DFT results

Crystal, Symmetry, Functional, Shortest Co–X distance (X any atom) [Å]
cobalt phosphosulfide (CoPS), "P21/c, #14", HSE06 hybrid DFT, 2.212